First-principles data

MS0 gives the neutral In vacancy (VIn) (site 4 of 4) in ordered In$_{0.5}$Al$_{0.5}$P$_{0.375}$As$_{0.625}$ in Cm (32-atom cell) (remark: doubtful: the moment doesn't fit the electron count, so bands are partly filled on this k-mesh) a net spin moment of the cell of 2.301 μB and a largest spin moment on one atom of 0.333 μB.

DFT-HSE06 predicts that the (001) Gd1 S2 surface in P2$_1$/c (15.5 Å film) has a computed band gap of 1.59 eV.

r²SCAN+SOC gives the (100) Cu2 Si2 Zr1 surface in I4/mmm (5.6 Å film) (remark: doubtful) a density of states within about 0.2 eV of the Fermi level of 0.330 states/eV per atom.

HISS predicts that the (001) surface of MoSi2 in Pnma (12.5 Å film) has a density of states within about 0.2 eV of the Fermi level of 0.116 states/eV per atom.

DFT-HSE06 gives the (010) Co2 Fe3 Mn1 surface in Cmmm (11.9 Å film) (remark: doubtful: it includes the strain energy of another functional's geometry) a surface energy of 2.71 J/m².

SevenNet-0 (machine-learned potential) predicts that CdIn8 in I4/mmm has a volume of 27.3 Å³ per atom.

DFT-PBEsol predicts that Sr on the K site (SrK) in scheelite-type KRuO$_4$ (1 in 4) has a substitution energy of -2.82 eV.

optPBE-vdW gives the (010) N2 S1 Ti2 surface in Cmc2$_1$ (11.8 Å film) (remark: doubtful: it includes the strain energy of another functional's geometry) a surface energy of 1.30 J/m².